WC gives InTa7 [Fm-3m, no. 225] (remark: doubtful: the average over energy may be far from the value at the Fermi level itself, and can even change the other way) a mean density of states in a window of roughly ±0.2 eV centred on EF of 1.184 states/eV per atom. DFT-HSE06 gives GaMgNi2 [P6_3/mmc, no. 194] a mean density of states in a window of roughly ±0.2 eV centred on EF of 0.357 states/eV per atom. optPBE-vdW gives In2La3Si [P-3m1, no. 164] a mean density of states in a window of roughly ±0.2 eV centred on EF of 0.539 states/eV per atom. DFT-HSE06 predicts that GePb3 [I-42d, no. 122] has a mean density of states in a window of roughly ±0.2 eV centred on EF of 0.173 states/eV per atom. DFT-HSE06 gives Al2C3Ta [P-3m1, no. 164] a mean density of states in a window of roughly ±0.2 eV centred on EF of 0.207 states/eV per atom. DFT-r2SCAN predicts that CSbZr2 [P6_3/mmc, no. 194] has a mean density of states in a window of roughly ±0.2 eV centred on EF of 0.483 states/eV per atom. r2SCAN+rVV10 predicts that AuCa2NNi [P4/mmm, no. 123] (remark: doubtful: the average over energy may be far from the value at the Fermi level itself, and can even change the other way) has a mean density of states in a window of roughly ±0.2 eV centred on EF of 0.456 states/eV per atom. DFT-PBEsol predicts that LuSc2InN [P4/mmm] has a mean density of states in a window of roughly ±0.2 eV centred on EF of 0.438 states/eV per atom, a Hill-averaged shear modulus GH of 85.18 GPa, an E_Hill of 203.5 GPa, a single-crystal elastic constant C11 of 221.9 GPa, a single-crystal elastic constant C12 of 61.90 GPa and a single-crystal elastic constant C13 of 47.91 GPa. optB86b-vdW predicts that AsBiLu2 [R-3m, no. 166] (on the lattice of La2AsBi) has a mean density of states in a window of roughly ±0.2 eV centred on EF of 0.158 states/eV per atom and an average Fermi velocity of 5.139 10⁵ m/s. DFT-r2SCAN gives Ge4MoV [Cmmm, no. 65] a mean density of states in a window of roughly ±0.2 eV centred on EF of 0.389 states/eV per atom, a direction-averaged Drude plasma frequency of 3.617 eV and a ρ × λ (directional average) of 16.92 10⁻¹⁶ Ω m². DFT-HSE06 gives NbW [Cmme, no. 67] a mean density of states in a window of roughly ±0.2 eV centred on EF of 0.573 states/eV per atom and an average Fermi velocity of 6.464 10⁵ m/s. DFT-PBEsol predicts that BaLi2PSb [I4mm, no. 107] (on the lattice of Li2BaAsP) has a mean density of states in a window of roughly ±0.2 eV centred on EF of 0.113 states/eV per atom.